{"formula": "tetragonal LaOF(101) surface", "case": "top layer OF, then La", "xc": "DFT-r2SCAN", "calculated surface bandgap Eg [eV]": 4.87}
{"formula": "NiF3(10-11) surface", "sg": "R-3", "case": "top layer a half-occupied layer of Ni, then F", "xc": "r2SCAN+U", "remark": "The electron affinity lies outside the usual range, so it may be wrong", "calculated surface bandgap Eg [eV]": 0.73}
{"formula": "InS(010) surface", "sg": "Pnnm", "case": "top layer S, then In", "xc": "DFT-r2SCAN", "calculated surface bandgap Eg [eV]": 1.79}
{"formula": "VO3", "sg": "C2/m", "case": "(001) surface, ending in half a plane of O over half a plane of O and 2 O", "xc": "r2SCAN+rVV10", "calculated surface bandgap Eg [eV]": 0.35}
{"formula": "VRhAs", "sg": "Pnma", "case": "(210) surface, ending in As over V", "xc": "DFT-r2SCAN", "calculated surface bandgap Eg [eV]": 0.00}
{"formula": "CdSb-type ZnSb(100) surface", "case": "top layer Sb, then Zn", "xc": "DFT-r2SCAN", "calculated surface bandgap Eg [eV]": 0.36}
{"formula": "HfS2(001) surface", "sg": "P2_1/m", "case": "top layer S, then Hf", "xc": "DFT-r2SCAN", "calculated surface bandgap Eg [eV]": 1.46}
{"formula": "rock-salt ScN", "sg": "Fm-3m", "case": "(110) surface, ending in ScN over ScN", "xc": "DFT-r2SCAN", "calculated surface bandgap Eg [eV]": 0.22}
{"formula": "Ba2SnS3F2(111) surface", "sg": "Pnma", "case": "top layer a half-occupied layer of S, then a half-occupied layer of S, a half-occupied layer of Sn, a half-occupied layer of S and Sn", "xc": "DFT-r2SCAN", "calculated surface bandgap Eg [eV]": 2.29}
{"formula": "CdBeS2(102) surface", "sg": "I-42d", "case": "top layer S, then Cd2Be2S2", "xc": "DFT-r2SCAN", "calculated surface bandgap Eg [eV]": 2.97}
{"formula": "HgF2", "sg": "Fm-3m", "case": "(110) surface, ending in HgF2 over HgF2", "xc": "DFT-r2SCAN", "calculated surface bandgap Eg [eV]": 1.50}
{"formula": "monoclinic InVO4(110) surface", "sg": "C2/m", "case": "top layer O, then O and In", "xc": "DFT-r2SCAN", "calculated surface bandgap Eg [eV]": 3.35}
{"formula": "La3BiO3", "sg": "C2/m", "case": "(10-2) surface, ending in 2 O over O", "xc": "DFT-r2SCAN", "calculated surface bandgap Eg [eV]": 0.00}
{"formula": "HfS3(10-1) surface", "sg": "P2_1/m", "case": "top layer a half-occupied layer of S, then Hf, a half-occupied layer of S and S", "xc": "r2SCAN+rVV10", "calculated surface bandgap Eg [eV]": 1.42}
{"formula": "VO(101) surface", "sg": "Pmmn", "case": "top layer VO, then VO", "xc": "r2SCAN+U", "calculated surface bandgap Eg [eV]": 0.82}
{"formula": "GeBr2F10(001) surface", "sg": "P2_1/c", "case": "top layer a half-occupied layer of F, then a half-occupied layer of F, Br, F, F, a half-occupied layer of F, F, Ge, F, a half-occupied layer of F and F", "xc": "r2SCAN+rVV10", "calculated surface bandgap Eg [eV]": 3.56}
{"formula": "Mg2CdO3", "sg": "P-3m1", "case": "(10-12) surface, ending in Mg2CdO3 over Mg2CdO3", "xc": "DFT-r2SCAN", "calculated surface bandgap Eg [eV]": 2.53}
{"formula": "CaScS2F(001) surface", "sg": "P4/nmm", "case": "top layer S, then Sc", "xc": "DFT-r2SCAN", "calculated surface bandgap Eg [eV]": 0.49}
{"formula": "CoSc7Cl12(11-20) surface", "sg": "R-3", "case": "top layer Cl, then Cl", "xc": "DFT-r2SCAN", "calculated surface bandgap Eg [eV]": 0.23}
{"formula": "Ca3Fe2O5Cl2", "sg": "I4/mmm", "case": "(105) surface, ending in half a plane of Ca over O", "xc": "r2SCAN+U+rVV10", "calculated surface bandgap Eg [eV]": 1.82}
{"formula": "β-TeO2(010) surface", "sg": "Pbca", "case": "top layer O, then Te, O and O", "xc": "r2SCAN+rVV10", "calculated surface bandgap Eg [eV]": 3.05}
{"formula": "BaO(10-10) surface", "sg": "P6_3/mmc", "case": "top layer BaO, then BaO", "xc": "r2SCAN+rVV10", "calculated surface bandgap Eg [eV]": 2.00}
{"formula": "MgCN2", "sg": "R-3m", "case": "(10-14) surface, ending in N over MgC", "xc": "DFT-r2SCAN", "calculated surface bandgap Eg [eV]": 3.54}
{"formula": "WO3(010) surface", "sg": "Pbcm", "case": "top layer a half-occupied layer of O, then a half-occupied layer of O and W", "xc": "DFT-r2SCAN", "calculated surface bandgap Eg [eV]": 1.73}